Simulation summary

When molybdenum rhenium carbide (MoReC) (P63mc) is calculated with r2SCAN, the magnetic moment is 0.00 μB per atom.
When InAlTeSe (R3m) is calculated with optB86b-vdW, the magnetic moment is 0.00 μB per atom.
When nickel(II) pyrophosphate (C2/m) is calculated with r²SCAN+U, the magnetic moment is 0.00 μB per atom.
We ran r2SCAN on intermetallic Ti4Ru3Cu3 (P21/m) (remark: the magnetic order is undecided) and found that its magnetic moment is 0.01 μB per atom.
When Ba2SnO3 (P21/c) is calculated with r²SCAN+rVV10, the magnetic moment is 0.00 μB per atom.
We ran r²SCAN+U on manganese tungsten oxide (Mn2WO5) (Cc) and found that its magnetic moment is 0.00 μB per atom.
When copper zinc beryllium oxide (Cu8ZnBe3O16) (P-4m2) is calculated with r2SCAN (remark: the magnetic order is undecided), the magnetic moment is 0.57 μB per atom.
We ran r²SCAN+U on yttrium nickel oxide (Y2Ni2O5) (Pmc21) and found that its magnetic moment is 0.00 μB per atom.
We ran r2SCAN on ErCoGe (P4/nmm) (remark: 4f moments left out) and found that its magnetic moment is 0.00 μB per atom.
We ran r2SCAN on barium scandium selenide (Ba2Sc2Se5) (C2/m) and found that its magnetic moment is 0.00 μB per atom.
We ran r²SCAN+rVV10 on manganese arsenide (Mn7As3) (Cmcm) and found that its magnetic moment is 0.00 μB per atom.
We ran r2SCAN on copper germanide (Cu9Ge) (P-1) and found that its magnetic moment is 0.00 μB per atom.
We ran r²SCAN+rVV10 on niobium tetrafluoride (C2/m) and found that its magnetic moment is 0.00 μB per atom.
We ran r2SCAN on CaSiAs2S6 (R-3) and found that its magnetic moment is 0.00 μB per atom.
We ran r2SCAN on nickel aluminum titanium oxide (NiAl2TiO6) (R3) (remark: the magnetic order is undecided) and found that its magnetic moment is 0.20 μB per atom.
When Cu3Mg2SbO6 (P63/mcm) is calculated with r²SCAN+U, the magnetic moment is 0.00 μB per atom.
We ran HSEsol on NaTiHF6 (C2/c) and found that its magnetic moment is 0.00 μB per atom.
When lead titanium oxide (Pb5TiO8) (Cccm) is calculated with r²SCAN+rVV10, the magnetic moment is 0.00 μB per atom.
We ran r2SCAN on intermetallic RbIn3 (P4/mmm) and found that its magnetic moment is 0.00 μB per atom.
When silver tantalum sulfide (AgTaS3) (P-1) is calculated with r2SCAN, the magnetic moment is 0.00 μB per atom.
We ran BEEF-vdW on intermetallic TiW (Fd-3m) and found that its magnetic moment is 0.00 μB per atom.
We ran HSE06 on lanthanum magnesium tin oxide (La2MgSnO6) (P21/c) and found that its magnetic moment is 0.00 μB per atom.
We ran r2SCAN on BVO (P21/c) and found that its magnetic moment is 0.00 μB per atom.
When ruthenium vanadium oxide (RuV2O6) (P21) is calculated with r²SCAN+U, the magnetic moment is 0.00 μB per atom.
When manganese iron gallium nitride (Mn2Fe5GaN8) (I4/mmm) is calculated with r2SCAN, the magnetic moment is 0.19 μB per atom.
When gallium germanide (Ga2Ge7) (Cmc21) is calculated with r2SCAN, the magnetic moment is 0.00 μB per atom.
We ran r²SCAN+rVV10 on hafnium carbonate (P63/mmc) and found that its magnetic moment is 0.00 μB per atom.
When sodium rhodium niobium oxide (NaRh2NbO6) (P21/m) is calculated with r²SCAN+rVV10, the magnetic moment is 0.00 μB per atom.
We ran r2SCAN on Ga2MgSiAs4 (I-42m) and found that its magnetic moment is 0.00 μB per atom.
When intermetallic Y4AgGa3 (Amm2) is calculated with r2SCAN, the magnetic moment is 0.10 μB per atom.
When cobalt aluminum oxide (CoAl3O6) (R32) is calculated with r²SCAN+U, the magnetic moment is 0.00 μB per atom.
When cobalt platinum sulfide (Co2PtS3) (P-3m1) is calculated with r²SCAN+rVV10, the magnetic moment is 0.02 μB per atom.